Simulation summary

With TASK, we obtain for hydrogen interstitial near the heterointerface of an amorphous HfO2 film on amorphous SiO2 (site in a-SiO2 at 0.8 Å from interface no. 1, bound to 1 O in the +1 state and to 1 Hf in the -1 state) (remark: one site in one model; a metastable level in HSE06; the H stays a proton, with its electrons on the stack's own atoms; not converged with the cell's size; the same calculation in HSE06 missed its lab check) a thermodynamic charge-state transition energy (+1/0) measured from the valence band top of amorphous HfO2 of 4.43 eV.